Calculated properties

According to DFT (r2SCAN), SrZnAl3 (I4mm) has a reflectance (λ = 450 nm) of 60 %, a reflectance (λ = 550 nm) of 56 %, a reflectance (λ = 633 nm) of 58 % and a reflectance (λ = 650 nm) of 58 %.